Calculated properties

Within DFT-r2SCAN, an O atom (bonded to 2 In and 2 Zn; 3.32 Å from the defect) at interstitial H (charge -1; as a hydroxyl; nearest metals Zn at 2.5 Å, In at 2.7 Å, In at 2.7 Å, Zn at 3.1 Å and In at 3.3 Å) in low-density a-InGaZnO4 model with ρ = 5.24 g·cm⁻³ (remark: not checked against measurements; a learned potential made the glass; it may ionize in a larger cell; metals trap two of the electrons, and in HSE06 such forms are almost never as stable as charge +1; includes a lasting rearrangement of the glass; without the cell's charged background, about 0.2 eV higher per unit of positive charge; with the core hole its sign may differ) is found to have an O 1s BE shift (initial state only) vs. mean O BE of the defect-free film of -0.08 eV and an O 1s binding energy shift without final-state effects, relative to the same atom in the absence of the defect of 0.13 eV.